DFT results

When monoclinic CaSc2Zn9 (space group C2/m) is calculated with DFT-PBEsol, the density of states within about 0.4 eV of the Fermi level is 0.581 states/eV per atom, the shear modulus (Hill average) is 49.00 GPa, the Young's modulus (Hill average) is 122.9 GPa, the Poisson's ratio (Hill average) is 0.254, the longitudinal speed of sound in a polycrystal is 4.954 km/s and the transverse speed of sound in a polycrystal is 2.844 km/s.